Ta2Co3NiSi6 (space group R3m), at 12 GPa | LAK | electronic DOS in a window of about ±0.4 eV centered on the Fermi energy: 0.306 states/eV per atom
La3NbO7 (space group Pnma), -2.4% biaxial strain in the (100) plane | GW (G₀W₀@r2SCAN) | calculated direct gap Eg,dir: 4.619 eV
Ti5In3 (space group P6_3/mcm) | SevenNet-0 (machine-learned potential) | E_form: -0.1 eV atom⁻¹
Sc2Ag2Cu2MgIn (space group P-4m2), on the lattice of Sc2Ag2Cu2InGa | DFT (r2SCAN) | calculated Eg: 0.0 eV